Computed values

1. orthorhombic Cs₂PtIBr₃ [Amm2, no. 38], selenium replacing iodine (SeI), site fraction 1/4: SevenNet-0 (machine-learned potential) substitution energy 1.1 eV
2. triclinic ordered Sb₂S₀.₅Te₂.₅ [P1, no. 1], bromine replacing tellurium (BrTe) (site 3 of 5), site fraction 1/15: PBE+D3(BJ) (remark: doubtful) substitution energy -0.3 eV
3. trigonal HfWCN [P3m1, no. 156], zirconium replacing hafnium (ZrHf), site fraction 1/9: PW91 (remark: doubtful: it includes the strain energy of another functional's geometry) substitution energy 0.1 eV
4. orthorhombic TiO₂ (titanium(IV) oxide) [Pnma, no. 62], bromine replacing oxygen (BrO) (2-fold site), site fraction 1/16: DFT-PBEsol substitution energy 3.2 eV
5. monoclinic ordered SnGe₀.₅Si₁.₅N₄ [Pm, no. 6], bismuth replacing silicon (BiSi) (site 3 of 3), site fraction 1/6: DFT-PBE substitution energy 5.9 eV
6. rhombohedral AlCu [R-3m, no. 166], manganese replacing copper (MnCu), site fraction 1/16: PET-OMat-S (machine-learned potential) substitution energy 0.1 eV
7. trigonal ordered Sn₀.₁₂₅Si₀.₈₇₅ [P3m1, no. 156], arsenic replacing tin (AsSn), site fraction 1/4: PET-OMat-S (machine-learned potential) substitution energy -0.4 eV
8. Ge2As2Te5 [P-3m1], P substituting for Ge, 1 in 8: MACE-MPA-0 (machine-learned potential) (remark: doubtful: it includes the strain energy of another functional's geometry) substitution energy 0.9 eV
9. tetragonal ordered Ge₀.₅Si₀.₅O₂ [P-42₁m, no. 113], gallium replacing germanium (GaGe), site fraction 1/4: SCAN (remark: doubtful: it includes the strain energy of another functional's geometry) substitution energy 1.4 eV
10. tetragonal PtPdSi₂ [P4mm, no. 99], germanium replacing silicon (GeSi) (next to 4 Pd and 2 Pt), site fraction 1/16: DFT-PBEsol (remark: doubtful: it includes the strain energy of another functional's geometry) substitution energy 0.4 eV
11. tetragonal Si₃C [P-4m2, no. 115], cobalt replacing silicon (CoSi) (next to 2 C), site fraction 1/24: DFT (r2SCAN) (remark: doubtful: it includes the strain energy of another functional's geometry) substitution energy -0.5 eV
12. rhombohedral ordered ZnSn₀.₅Ge₀.₅O₃ [R3, no. 146], fluorine replacing oxygen (FO) (4-fold site), site fraction 1/24: DFT-PBE substitution energy -0.1 eV
13. A15 Ti₃Pt, hafnium replacing titanium (HfTi), site fraction 1/24: PET-MAD-S 1.6 (machine-learned potential) substitution energy 0.3 eV
14. trigonal ordered PtTe₀.₂₅S₀.₇₅Se [P3m1, no. 156], bromine replacing selenium (BrSe) (site 2 of 2), site fraction 1/12: DFT-PBE (remark: doubtful: it includes the strain energy of another functional's geometry) substitution energy 0.2 eV
15. La4BiSb [I4mm], Sn substituting for Sb, 1 in 5: PET-MAD-S 1.6 (machine-learned potential) substitution energy 0.8 eV
16. rhombohedral TlPF₆ (thallous hexafluorophosphate) [R-3m, no. 166], lead replacing thallium (PbTl), -1% biaxial strain in the (0001) plane (indexed on the ordered cell), 1 in 4: DFT-PBEsol substitution energy 2.2 eV
17. tetragonal Ta₃Ru₅B₂ [P4/mbm, no. 127], titanium replacing tantalum (TiTa) (8-fold site), site fraction 1/12: DFT-PBE substitution energy -0.9 eV
18. tetragonal Mg₆AgIn [P4/mmm, no. 123], lithium replacing magnesium (LiMg) (next to 4 In and 8 Mg), site fraction 1/24: PET-OMat-S (machine-learned potential) substitution energy -0.3 eV
19. orthorhombic K₂SbNbO₆ [Pmm2, no. 25], sodium replacing potassium (NaK), site fraction 1/8: DFT (r2SCAN) substitution energy 0.2 eV
20. ZrWN2 [P3], Hf substituting for Zr (3-fold site), 1 in 9: AM05 (remark: doubtful: it includes the strain energy of another functional's geometry) substitution energy 0.1 eV
21. rhombohedral Li₃Zr₂Ir₃B [R3m, no. 160], carbon replacing boron (CB), site fraction 1/4: DFT (LDA) (remark: doubtful: it includes the strain energy of another functional's geometry) substitution energy 0.9 eV
22. rhombohedral ordered CdSn₀.₅Ge₀.₅O₃ [R3, no. 146], antimony replacing germanium (SbGe), site fraction 1/4: DFT-PBEsol substitution energy 1.0 eV
23. trigonal ordered Cd₀.₅Zn₀.₅O [P3m1, no. 156], fluorine replacing oxygen (FO) (next to 4 Zn), site fraction 1/16: DFT (r2SCAN) substitution energy -0.9 eV
24. rhombohedral CdS (cadmium monosulfide) [R3m, no. 160], indium replacing cadmium (InCd), -0.75% biaxial strain in the (111) plane, 1/16 doping: PBE+D3(BJ) (remark: doubtful: it includes the strain energy of another functional's geometry) substitution energy 0.8 eV
25. rhombohedral Ga₁₃Ge₂ [R-3m, no. 166], chlorine replacing gallium (ClGa) (next to 2 Ge), site fraction 1/26: DFT (r2SCAN) substitution energy -1.2 eV
26. AlGaMgO4 [R3m], Ge substituting for Al, 1 in 4: DFT-PBE substitution energy 4.2 eV
27. cubic strontium difluoride [Fm-3m, no. 225], yttrium replacing strontium (YSr), site fraction 1/8: DFT (r2SCAN) substitution energy 2.1 eV
28. trigonal GeBi₄Te₇ [P-3m1, no. 164], iodine replacing tellurium (ITe) (site 2 of 4), site fraction 1/21: r2SCAN+rVV10 (remark: doubtful: it includes the strain energy of another functional's geometry) substitution energy 0.2 eV
29. orthorhombic Ag₆InSn [Pmm2, no. 25], germanium replacing indium (GeIn), site fraction 1/4: DFT (LDA) (remark: doubtful: it includes the strain energy of another functional's geometry) substitution energy 0.3 eV
30. SnGeSi [P-3m1], Ga substituting for Si, 1 in 8: PW91 (remark: doubtful: it includes the strain energy of another functional's geometry) substitution energy -0.2 eV
31. trigonal GeSi₂ [P3m1, no. 156], aluminum replacing silicon (AlSi) (next to 4 Si), site fraction 1/16: PET-OMat-S (machine-learned potential) substitution energy 0.6 eV
32. CdInAlO4 [Imma], Cu substituting for Cd, 1 in 4: vdW-DF2 (remark: doubtful: it includes the strain energy of another functional's geometry) substitution energy 2.1 eV